Calculated properties

rev-vdW-DF2 run on Ir in place of one Al atom in the top plane of the Al/Co-terminated CoAl(110) surface finished: vertical position of Ir above the clean surface's outermost atoms = -0.09 Å, deviation of the iridium atom from the regular lattice position = 0.09 Å, shortest Ir–Co distance = 2.46 Å, shortest Ir–Al distance = 2.74 Å, Bader charge of the iridium atom = -0.99 e, maximal displacement magnitude among host atoms = 0.10 Å